r2SCAN+rVV10 gives ordered W₀.₅Mo₂.₅Al (No. 115) a density of states within about 0.4 eV of the Fermi level of 0.414 states/eV per atom.

r2SCAN meta-GGA predicts that Zr substituting for Bi in Ba2BiNbO6 (C2/c) (1 in 4) has a substitution energy of -5.85 eV.

PET-OMAD-S (machine-learned potential) predicts that SrSiVBiO8 (P3) has a volume of 13.2 Å³ per atom.

r2SCAN meta-GGA gives a neutral Au vacancy (6-fold site) in Au5AgGa2 (I4/mcm) (32-atom cell) a density of states within about 0.4 eV of the Fermi level of 0.266 states/eV per atom.

r2SCAN meta-GGA predicts that MgZn2-type KNa₂ has a density of states within about 0.4 eV of the Fermi level of 0.552 states/eV per atom.

HSE06 hybrid DFT gives a neutral S-site vacancy (next to 1 Ta and 2 W) in a sheet of TaW₂SnS₈ (36-atom supercell) a density of states within about 0.4 eV of the Fermi level of 0.255 states/eV per atom.

r2SCAN+rVV10 gives FeCo₃Ga₄ (No. 123) (remark: doubtful) an energy of formation of -0.16 eV per atom.

BLYP gives a neutral Se antisite on the C site in Zr₄SnC₂Se (No. 187) (32-atom supercell, referenced to the pure elements) (remark: doubtful: it includes the strain energy of another functional's geometry) a defect formation energy of 2.42 eV.

r2SCAN meta-GGA predicts that HgZn₂SSe₂ (No. 119) has a mean electron mass of 0.09 electron masses.

HSE12 predicts that Cs₂AgAuTe₂ (No. 187) has a calculated band gap of 0.50 eV.

r2SCAN meta-GGA gives a Ga-for-In substitution in PdCu₄In (No. 216) (substitution level 1/4) a lattice constant a of 6.840 Å, a mean distance from the doped site to its 16 nearest neighbours of 2.842 Å and a change in volume per atom of -1.304 %.

TM gives the (101) MgZrN₂ surface (No. 141) (8.0 Å slab) an electron affinity of 2.62 eV.

BEEF-vdW gives an Al-for-Pt substitution (6-fold site) in Ba₃Pt₇Ga₂ (No. 12) (substitution level 1/21) a density of states within about 0.4 eV of the Fermi level of 0.373 states/eV per atom.

r2SCAN meta-GGA gives an O-for-S substitution in TiS (No. 187) (substitution level 1/18) a density of states within about 0.4 eV of the Fermi level of 0.266 states/eV per atom.

TM gives Be₂Cu₄Sn₂PS₇ (No. 46) (intermediate pair configuration) a calculated gap between filled and empty levels of 0.000 eV.

r2SCAN meta-GGA predicts that AgAu₅Ge₂ (No. 38) (remark: doubtful: it includes the strain energy of another functional's geometry) has an energy of mixing from Ag3Ge and Au3Ge in the P63/mmc structure of -16.81 meV/atom.